{"formula": "initially bare Cu(100), after adsorbing 23.7 O per nm²", "case": "reaction 1/2 O2(g) → O(surface), 1.01 nm² cell", "xc": "RPBE//r2SCAN+rVV10", "remark": "r2SCAN+rVV10 missed its lab check; a rebuilt layer, which a real surface needn't reach; its electronic state is in doubt; r2SCAN+rVV10's magnetism here may be an artefact", "avg. reaction energy, zero to current coverage [eV]": -0.91, "mean ΔE_rxn from 15.8 nm⁻² up to this coverage [eV]": -0.85}
{"formula": "otherwise H-saturated Si(001)(2×1)", "case": "reaction SiHCl3(g) → SiHCl2* + Cl* (dissociative adsorption) at the two atoms of one dimer (bare Ge and bare Ge), 2.36 nm² simulation cell", "xc": "ωB97M-V//r2SCAN+rVV10", "remark": "not checked against measurements", "ΔE_ads before reaction (negative if bound) [eV]": -0.52, "reaction energy ΔE, separated reactants → product [eV]": -1.86}
{"formula": "chlorinated rutile TiO2(110), with 2.6 terminal Cl and 2.6 bridging Cl per nm²", "case": "etch step *TiCl2 + *O + HF(g) + H2O(g) → *TiCl2-F + *O-H + H2O(g) (HF splitting its H-F bond over TiCl2 and O, with H2O as the proton's relay), at a site where one Ti atom starts bonded to O at 1.83, O at 1.84, O at 1.96, O at 2.01, Cl at 2.47, Cl at 2.50 Å, 1.15 nm² cell", "xc": "r2SCAN+rVV10", "remark": "not checked against measurements; includes the strain of a crowded layer; sensitive to the slab's thickness", "total adsorption energy of both molecules before reaction, negative if bound [eV]": -2.33}
{"formula": "amorphous SiO2 with 4.1 OH per nm²", "case": "MoO2Cl2 adsorbed on a full inhibitor layer of HCOOH (bound by HCOOH + OH* → CHO2* + H2O; 4.1 per nm²), 1.45 nm² cell", "xc": "transition-state theory on rev-vdW-DF2//r2SCAN+rVV10", "remark": "not checked against measurements; one patch of a glass that a learned potential made; the slab has a lower form; with estimated vibrations", "activation energy for molecular desorption from the Arrhenius equation at 400 °C [eV]": 0.60, "log10 of the rate constant for non-dissociative desorption in s⁻¹ at 250 °C": 10.6, "log10 of the rate constant for non-dissociative desorption in s⁻¹ at 400 °C": 11.9, "log10 of the rate constant for non-dissociative desorption in s⁻¹ at 550 °C": 12.7}